Calculated properties

AuPd₃Ca₂ (space group R3̄m), Hᵢ (q = 0), calculated in a cell of 24 atoms; HSE; density of states within about 0.4 eV of the Fermi level 0.297 states/eV per atom
niobium(IV) selenide (NbSe₂) (space group P6₃/mmc), Ir_Nb (site 2 of 2), sublattice concentration 1/12; vdW-DF-cx; density of states within about 0.4 eV of the Fermi level 0.611 states/eV per atom
Pt₂Ta (space group Immm), V_Pt (q = 0), calculated in a cell of 27 atoms; TM; density of states within about 0.4 eV of the Fermi level 0.547 states/eV per atom
Pd₁₂VY₃ (space group P4/mmm), Bᵢ (q = 0), calculated in a cell of 32 atoms; GGA-PBEsol; density of states within about 0.4 eV of the Fermi level 0.363 states/eV per atom; spin polarisation near the Fermi level 35.90 %; net spin moment of the cell 0.968 μB; largest spin moment on one atom 0.629 μB
tungsten digermanide (WGe₂) (space group I4/mmm), Mg_Ge, sublattice concentration 1/18; HSE; density of states within about 0.4 eV of the Fermi level 0.235 states/eV per atom
L12 SnNi₃ (space group Pm3̄m), Cu_Ni, sublattice concentration 1/24; WC; density of states within about 0.4 eV of the Fermi level 0.693 states/eV per atom
molybdenum mononitride (MoN) (space group P6₃/mmc), O_N, doped with 25% oxygen; MS2; density of states within about 0.4 eV of the Fermi level 0.551 states/eV per atom
GaRuSc (space group P6̄2m), Ru_Ga (q = 0) (next to 3 Ru and 6 Sc), calculated in a cell of 27 atoms; r²SCAN+SOC; density of states within about 0.4 eV of the Fermi level 0.538 states/eV per atom
Sr4YSe5 (space group I4/m), neutral Sr interstitial, 30-atom cell; DFT-LDA; density of states within about 0.4 eV of the Fermi level 0.348 states/eV per atom
PtHfSr (space group P4/nmm), Zr_Hf, sublattice concentration 1/8; GGA-PBEsol; density of states within about 0.4 eV of the Fermi level 0.886 states/eV per atom
Ag₂PrLaO₅ (space group Cm); r²SCAN+SOC; density of states within about 0.4 eV of the Fermi level 0.330 states/eV per atom; largest spin moment on one atom 1.486 μB; largest orbital moment on one atom, in size 0.374 μB
V3Cr (space group C2/m); DFT-LDA; density of states within about 0.4 eV of the Fermi level 1.217 states/eV per atom
Ti₂NbSi₂C₅ (space group P3m1), Ge_Si (site 1 of 2), sublattice concentration 1/8; r²SCAN; density of states within about 0.4 eV of the Fermi level 0.306 states/eV per atom
Mo₂Ge₃ (space group C2/m); GGA-PBEsol; density of states within about 0.4 eV of the Fermi level 0.574 states/eV per atom
Al₆Sr₅ (space group P6̄m2), V_Sr (q = 0) (14-fold site), calculated in a cell of 33 atoms; GGA-PBEsol; density of states within about 0.4 eV of the Fermi level 0.650 states/eV per atom
Sr3Ca5 (space group Cmmm), Y substituting for Sr (next to 10 Ca and 2 Sr), 8.33% Y; r²SCAN+rVV10; density of states within about 0.4 eV of the Fermi level 1.162 states/eV per atom
Zr₄CO (space group Pnc2), V_C (q = 0), calculated in a cell of 24 atoms; HSE; density of states within about 0.4 eV of the Fermi level 0.477 states/eV per atom
K2AuBr4 (space group P4/mmm); WC; density of states within about 0.4 eV of the Fermi level 0.290 states/eV per atom
SnAg₇ (space group Fm3̄m), Pb_Sn, sublattice concentration 1/4; rev-vdW-DF2 (remark: doubtful); density of states within about 0.4 eV of the Fermi level 0.299 states/eV per atom
Cr3Si-type AlMo₃, Zn_Al, sublattice concentration 1/8; HSE; density of states within about 0.4 eV of the Fermi level 0.342 states/eV per atom
CuAsSe (space group Pnma); vdW-DF-C09; density of states within about 0.4 eV of the Fermi level 0.153 states/eV per atom
ordered Ta₀.₅Nb₀.₅Mo (space group P4/mmm), W_Ta, sublattice concentration 1/8; TM; density of states within about 0.4 eV of the Fermi level 0.676 states/eV per atom
MgHf4InC2 (space group P-6m2), Hg substituting for In, 1 in 4; GGA-PBEsol; density of states within about 0.4 eV of the Fermi level 0.518 states/eV per atom
Fe2Pd (space group Fd-3m), neutral Pd-on-Fe antisite, 24-atom cell; r²SCAN; density of states within about 0.4 eV of the Fermi level 0.556 states/eV per atom; spin polarisation near the Fermi level -52.63 %; net spin moment of the cell 45.38 μB; largest spin moment on one atom 2.951 μB
TiTe2 (space group R-3m); optPBE-vdW; density of states within about 0.4 eV of the Fermi level 0.546 states/eV per atom
Mo₂NbTaS₈ (space group Pmm2), Ta_Mo (q = 0) (site 2 of 2), calculated in a cell of 24 atoms; OFR2; density of states within about 0.4 eV of the Fermi level 0.504 states/eV per atom
PtCuNi₂Co (space group C2); SOGGA; density of states within about 0.4 eV of the Fermi level 1.229 states/eV per atom; spin polarisation near the Fermi level -54.87 %; largest spin moment on one atom 1.806 μB
Ru₂CaP₂ (space group I4/mmm), V_Ru (q = 0), calculated in a cell of 25 atoms; SOGGA; density of states within about 0.4 eV of the Fermi level 0.378 states/eV per atom
Cu2HgGeSe2Te2 (space group C2), Cl substituting for Te, 1 in 8; HSE; density of states within about 0.4 eV of the Fermi level 0.092 states/eV per atom
In₂ZnAu₇Sb₂ (space group Fmmm); r²SCAN; density of states within about 0.4 eV of the Fermi level 0.345 states/eV per atom
ZrMoGe (space group Pnma); HISS; density of states within about 0.4 eV of the Fermi level 0.317 states/eV per atom
Ba₂Si₃ (space group Cmcm); r²SCAN; density of states within about 0.4 eV of the Fermi level 0.457 states/eV per atom